SiH3SiHSiH3 adsorbed on Co/Si-terminated CoSi(100) precovered with 1.3 iPr-amd per nm² (1.56 nm² cell, iPr-amd: N,N'-diisopropylacetamidinate) was studied in optB88-vdW//rev-vdW-DF2 (remark: the same calculation in rev-vdW-DF2 missed its lab check on clean surfaces), where its ΔEf [SiH₄(g)/H₂(g) reference] equals -2.33 eV.
A Nb–Y defect pair (Nb_Hf–Y_Hf) in monoclinic HfO₂ (P2₁/c) (charge +1, spin 1/2, about C1 symmetry, nucleus: O with 1 Nb at 1.88 Å, 1 Hf at 2.20 Å and 1 Y at 2.23 Å, 2.88 Å from the atom with the most spin) was studied in DD-PBE0 on HSE06 geometries, where its Fermi contact hyperfine coupling a_iso of ¹⁷O equals -3.59 MHz, its A_dip(¹⁷O) (A∥ = A_iso + 2A_dip) equals -3.45 MHz, its ¹⁷O quadrupole coupling constant equals -0.78 MHz and its spin density integrated over the atom's Voronoi cell equals 0.018 electrons.
A Zn–Ni defect pair (Zn_Si–Niᵢ) in Si-I (charge -1, spin 1/2, about Cs symmetry, nucleus: Si with 1 Ni at 2.32 Å, 3 Si at 2.33 to 2.36 Å and 1 Zn at 2.52 Å, 2.32 Å from the atom with the most spin, mean of 2 alike) was studied in HSE06 hybrid DFT, where its spin density integrated over the atom's Voronoi cell equals 0.109 electrons, its PAW-sphere s spin population of the atom equals 0.004 electrons and its l = 1 component of the spin population in the atom's PAW sphere equals 0.042 electrons.
the gas-phase protolysis WOF4 + CH3CH2OH → WO(CH3CH2O)F3 + HF was studied in ωB97X-D3(BJ), where its first reactant's reacting W–F bond length equals 1.85 angstrom, its Mayer bond order in reactant 1 of the W–F bond involved in the reaction equals 1.02, its atomic charge of W in the first reactant from Hirshfeld population analysis equals 1.01 e, its H–O bond length (reacting bond, second reactant) equals 0.96 angstrom and its Mayer bond index for the H-O bond that reacts in the second reactant equals 0.98.
the reaction SiH3CH3* → CH3* + SiH3* on Si-terminated PtSi(011) (axes b < a < c) precovered with 6.3 Cl per nm² (supercell area of 1.58 nm²) was studied in harmonic transition-state theory on RPBE//rev-vdW-DF2 (remark: the surface itself rearranges; only an estimate, as no saddle converged), where its log10 of the reverse reaction rate per site in s⁻¹ at unit coverages and 300 °C equals -2.5.
A Cu-on-La substitution in hexagonal La₂O₃ (spin magnetic moments of 2 and 1 μB in charge states +2 and +1, respectively) was studied in r2SCAN meta-GGA (remark: it has rearranged away from the named sites; the same atoms are lower as another defect; one charge would lose its carrier to a band; such values missed their lab check), where its 1D effective phonon energy ħΩ, charge +2, +2/+1 CCD equals 15 meV, its relaxation energy in charge state +1, from the equilibrium geometry of charge state +2 equals 0.48 eV, its Huang–Rhys S of the final charge state +1 after a vertical transition at the geometry of charge state +2 equals 14, its 1D effective phonon energy ħΩ, charge +1, +2/+1 CCD equals 20 meV and its full width at half maximum of the emission band at 0 K for electron capture at charge +2 equals 0.36 eV.
Re diffusion along the Σ3 (111)[1-10] symmetric tilt grain boundary in bcc Mo was studied in DFT (PBEsol) (remark: the same calculation in r2SCAN missed its lab check), where its substitutional Re energy relative to the most stable Re site there equals 0.00 eV, its energy of substitutional Re paired with an Mo-site vacancy, relative to the lowest-energy Re state there equals 0.92 eV and its relative energy of the Re interstitial or interstitialcy, referenced to the most stable Re state there equals 1.12 eV.
Within r2SCAN meta-GGA, GaSb (F-43m) at a substitutional S doping level of 5.5×10²⁰ cm⁻³ (Sb-site dopant fraction x = 3.12%) (neutral dopants in a periodic supercell, lattice constants fixed at the undoped r2SCAN+rVV10 values, without SOC) (remark: not checked against measurements) is found to have a Fermi energy referenced to the CBM (RBA, dopant-free host, same electron density) of 0.544 eV and a DOS at the Fermi level in the rigid-band approximation (undoped host, same electron density) of 3e+21 per eV per cm³.
Within r2SCAN+rVV10, a gain peak (mostly the Si-O stretch of O bonded to Mg and Si) in the infrared difference spectrum (after less before, reacting groups only, field normal to the surface, 20 cm-1 line width) of the step Mg-O-H* + Hf(NMe2)4 → Mg-O-Hf(NMe2)3* + HNMe2 (earlier: MgCp2 binds at O-H and loses Cp as CpH, then H2O replaces the grafted group's Cp with OH, releasing CpH) on hydroxylated α-cristobalite SiO₂(101) (single silanols, 4.9 OH/nm²) (1.6 nm² surface cell) (remark: not checked against measurements; other bonds also changed, which the equation doesn't show; the product may have lower forms) is found to have an IR intensity gain per cell, expressed as a single line of equal peak height of 120 km/mol.
The Mn-O pair (Mn on Cu's site and interstitial O) in CuAl2 (I4/mcm) (θ phase structure, 96-site supercell, 3.84 Å apart, sharing 1 host neighbour, O beside 4 Al) was studied in PBEsol on rescaled r2SCAN geometries (remark: not checked against measurements; the functionals find different magnetic states), where its binding energy of the complex (positive if association is favoured) equals 0.105 eV.
interstitial O atom in the vicinity of the a-Al₂O₃/a-In₃GaZn₂O₈ interface (2.6 Å into the amorphous In3GaZn2O8 from interface 2, bonded to 1 O + 1 Zn at charge +1, bonded to 1 Ga + 1 In + 1 Zn at charge -2, Fermi level at the VBM of amorphous In3GaZn2O8, against O2 molecules) was studied in HSE06 hybrid DFT (remark: one site in one model; not checked against measurements), where its formation energy (q = 0) equals 0.86 eV.
Within r2SCAN-D4//ωB97X-D3(BJ), the reactant-side complex (gas-phase protolysis, CuI + H₂O₂ → Cu(OOH) + HI) (spin multiplicity 1) (remark: not checked against measurements) is found to have an enthalpy relative to the separated reactants at 298 K of -103.2 kJ mol⁻¹.
Within ωB97M-V/C-PCM//B3LYP-D4, Si-O bond breaking by F⁻(aq) in SiO₂ modeled as a SiF₃-OSiH₃ cluster (explicit solvation by 4 further H2O, 1 mol dm⁻³ etchant, by an associative mechanism) (remark: this method missed its lab check) is found to have a relative Gibbs energy of intermediate 1 (adduct, 25 °C, separated reactants = 0) of -31.5 kJ mol⁻¹, a free energy of the second transition state (formation of the Si–O bond) relative to the isolated reactants at 25 °C of -17.9 kJ mol⁻¹, a G(INT2, adduct) − G(separated reactants) at 25 °C of -34.9 kJ mol⁻¹, a free energy of adduct intermediate IM3 with respect to the isolated reactants at 25 °C of 3.8 kJ mol⁻¹, a ΔG for forming the fourth intermediate, an adduct, from the isolated reactants at 25 °C of -15.7 kJ mol⁻¹ and a relative Gibbs energy of transition state 5 (Si–O scission, 25 °C, separated reactants = 0) of -11.4 kJ mol⁻¹.
one additional Mo atom in a densified amorphous SiO₂ network (q = 0, cell-to-cell mean) was studied in r2SCAN+rVV10 on r2SCAN geometries (remark: not checked against measurements; the glass is a bond-switching model), where its barrier for 10 Å migration out of its deepest site equals 2.38 eV.
Within r2SCAN+rVV10 on r2SCAN geometries, an extra Fe atom in hydrogenated amorphous silicon nitride (SiN:H) with 20% H (charge +3, Fermi level at mid-gap, mean over cells' lowest sites) (remark: not checked against measurements; the glass is a bond-switching model; the guest binds to a flaw of the glass in some cells) is found to have a heat of solution relative to bulk Fe of 5.55 eV and a solution energy relative to a free iron atom of 0.66 eV.
Within rev-vdW-DF2//r2SCAN+rVV10, the etch step (*N)SiF3 + HF(g) + NH3(g) → *NH + NH3(g) + SiF4(g) (HF breaking the last Si-N back bond, with NH3 as the proton's relay; once the site has reacted with 2 HF) on amorphous Si₃N₄ substrate covered with NH₂ at 4.3 per nm² and NH at 4.3 per nm² (surface Si with pre-reaction bonds to F of 1.58, 1.58 and 1.58 Å and to N of 1.67 Å, of which the 1.67 Å one breaks, lateral cell area 1.16 nm²) (remark: not checked against measurements; one patch of a glass that a learned potential made; one site of one small amorphous model; the surface is metastable, as it has a lower form) is found to have a pre-reaction coadsorption energy of the two molecules (negative values indicate binding) of -1.30 eV.